Computed values

Q: What does r2SCAN+rVV10 give for polar orthorhombic (Pca21) Hf0.5Zr0.5O2 with Pr on 6.25% of the cation sites and compensating vacancies on 1.56% of the O sites (stress-free, one quasi-random Hf15Zr15Pr2O63 cell)?
A: The mean Bader charge of Pr is 2.21 e, the mean Bader charge of Hf is 2.73 e, the mean Bader charge of Zr is 2.68 e and the mean Bader charge of O is -1.36 e.